Calculated properties

Mg$_{5}$La$_{2}$Y in #139 by HSE (remark: doubtful: it includes the strain energy of another functional's geometry) -> E$_{form}$ -0.12 eV/atom
WRuB4 in P-6m2, (11-20) surface, 5.8 Å film by GGA-PBEsol -> average DOS within approximately ±0.2 eV of the Fermi level 0.454 states/eV per atom